First-principles data

compound & symmetry & system & method & remark & γ$_{surf}$ [J/m²] \\
\hline
Cs$_{2}$NaTiBr$_{6}$ (110) surface & #225 & 11.5-Å-thick slab & PET-OMat-S (machine-learned potential) & - & 0.1 \\
Mn$_{3}$Co$_{5}$Ni$_{2}$ (110) surface & #123 & 3.4-Å-thick slab & PBEsol+SOC & not the ground state & 2.7 \\
BaPd$_{2}$Sb$_{2}$ (100) surface & #129 & 9.4-Å-thick slab & r2SCAN meta-GGA & - & 0.7 \\
Ti3Ge2 & P4/mbm & (100) surface, 13.5 Å film & MACE-MPA-0 (machine-learned potential) & - & 2.2 \\
SrCuAs (11$\bar{2}$0) surface & #194 & 4.2-Å-thick slab & DFT (PBEsol) & - & 0.9 \\
FeNiSe$_{4}$ (010) surface & #14 & 11.6-Å-thick slab & r2SCAN meta-GGA & doubtful: it includes the strain energy of another functional's geometry & 0.5 \\
BaSrPtO3 & C2/m & (100) surface, 12.9 Å film & DFT (PBEsol) & - & 0.6 \\
Ag$_{2}$ZnSiS$_{4}$ (010) surface & #31 & 13.8-Å-thick slab & DFT (PBEsol) & - & 0.2 \\